| compound | case | theory | remark | binding energy (bound if positive) versus interstitial F at a depth of 8.4 Å in Si₀.₅Ge₀.₅, Fermi energy at the CBM of Si₀.₅Ge₀.₅ [eV] |
|---|---|---|---|---|
| regular Si–Si bond with an extra F near the interface of SiO₂ on Si₀.₅Ge₀.₅(001) strained to the silicon lattice | within Si₀.₅Ge₀.₅, 1.6 Å from interface no. 1 | DFT-HSE06 | one site in one model; its depth differs with its charge; not checked against measurements | 1.12 |